scandium-doped HfO<sub>2</sub>, monoclinic P21/c polymorph, 6.25% cation-site substitution, 1.56% of O sites vacant as compensation (Hf<sub>30</sub>Sc<sub>2</sub>O<sub>63</sub> SQS supercell, one configuration, matched to the polar phase's (111) plane at -2% biaxial strain, own lowest-energy orientation) was studied in r2SCAN+rVV10 (remark: not checked against measurements; the monoclinic phase is strongly distorted), where its mean static relative permittivity at constant strain equals 20.4, its static permittivity normal to the film at fixed strain, with its long axis at about 55° to the film's normal, its twofold axis at about 55° to the film's normal and the normal within its acute angle equals 20.3, its mean electronic dielectric constant equals 4.55, its smallest principal component of the clamped static dielectric tensor equals 15.0, its intermediate principal component of the static permittivity tensor (clamped) equals 19.8 and its highest principal component of the static clamped-strain permittivity equals 26.4.

Within PBEsol, lanthanum-doped HfO<sub>2</sub>, monoclinic P21/c polymorph, 12.5% cation-site substitution, 3.12% of O sites vacant as compensation (zero stress, one Hf<sub>28</sub>La<sub>4</sub>O<sub>62</sub> special quasirandom structure (SQS)) is found to have a mean static relative permittivity at constant strain of 19.4, a smallest principal component of the clamped static dielectric tensor of 16.8, an intermediate principal component of the static permittivity tensor (clamped) of 19.9 and a highest principal component of the static clamped-strain permittivity of 21.6.

tetragonal P42/nmc HfO<sub>2</sub> with Pb substituting 6.25% of the cation sites and charge-compensating vacancies on 3.12% of the O sites (zero stress, one Hf<sub>30</sub>Pb<sub>2</sub>O<sub>62</sub> special quasirandom structure (SQS)) was studied in HSE06 (remark: the same calculation in r2SCAN+rVV10 missed its lab check; the tetragonal cell is distorted, and is tetragonal only on average), where its mean static relative permittivity at constant strain equals 29.5, its smallest principal component of the clamped static dielectric tensor equals 24.8, its intermediate principal component of the static permittivity tensor (clamped) equals 29.4 and its highest principal component of the static clamped-strain permittivity equals 34.4.

monoclinic (P21/c) ZrO2 with La on 3.12% of the cation sites, Ga on 3.12% of the cation sites and compensating vacancies on 1.56% of the O sites (stress-free, one quasi-random Zr30LaGaO63 cell) was studied in r2SCAN, where its mean static relative permittivity at constant strain equals 20.8, its smallest principal component of the clamped static dielectric tensor equals 17.6, its intermediate principal component of the static permittivity tensor (clamped) equals 21.8 and its highest principal component of the static clamped-strain permittivity equals 23.0.

perovskite SrHfO<sub>3</sub> with 1 Hf replaced by Mg and 2 Sr by La in a supercell of 8 formula units (most stable configuration found, fully relaxed, P1 symmetry, pseudocubic a ≤ b ≤ c, clamped single-domain values at 0 K) was studied in PBEsol (remark: the same calculation in r2SCAN+rVV10 missed its lab check), where its Tr(ε<sub>static</sub>)/3 equals 28.5, its static relative permittivity along the a axis equals 29.1, its static dielectric constant along b equals 28.2 and its static k value in the c direction equals 28.3.

Within LDA, monoclinic (P21/c) ZrO2 with La on 6.25% of the cation sites and compensating vacancies on 1.56% of the O sites (clamped to the polar phase's (001) plane at -1% biaxial strain, in its own lowest orientation, one quasi-random Zr30La2O63 cell) (remark: not checked against measurements) is found to have a mean static relative permittivity at constant strain of 19.6, an out-of-plane static permittivity at fixed strain, long axis along the film normal and twofold axis in plane of 16.7, a mean electronic dielectric constant of 5.31, a smallest principal component of the clamped static dielectric tensor of 16.6, an intermediate principal component of the static permittivity tensor (clamped) of 20.6 and a highest principal component of the static clamped-strain permittivity of 21.7.

Within r2SCAN+rVV10, tetragonal P42/nmc ZrO<sub>2</sub> with Sr substituting 9.38% of the cation sites and charge-compensating vacancies on 4.69% of the O sites (zero stress, one Zr<sub>29</sub>Sr<sub>3</sub>O<sub>61</sub> special quasirandom structure (SQS)) (remark: this method missed its lab check; the tetragonal cell is distorted, and is tetragonal only on average; the cell is held, and may deform if free; nearer to cubic than to tetragonal) is found to have a mean static relative permittivity at constant strain of 30.9, a smallest principal component of the clamped static dielectric tensor of 26.5, an intermediate principal component of the static permittivity tensor (clamped) of 28.0 and a highest principal component of the static clamped-strain permittivity of 38.3.

Within r2SCAN, tetragonal Hf<sub>0.5</sub>Zr<sub>0.5</sub>O<sub>2</sub>:Ge (P42/nmc, Ge at 6.25% of cations) (Hf<sub>15</sub>Zr<sub>15</sub>Ge<sub>2</sub>O<sub>64</sub> SQS supercell, one configuration, matched to the polar phase's (001) plane at -3% biaxial strain, own lowest-energy orientation) (remark: the same calculation in r2SCAN+rVV10 missed its lab check; the tetragonal cell is distorted, and is tetragonal only on average) is found to have a mean static relative permittivity at constant strain of 26.1, a static ε<sub>zz</sub> at fixed strain (z along both the film normal and the fourfold axis) of 18.6, a smallest principal component of the clamped static dielectric tensor of 18.5, an intermediate principal component of the static permittivity tensor (clamped) of 27.9 and a highest principal component of the static clamped-strain permittivity of 32.0.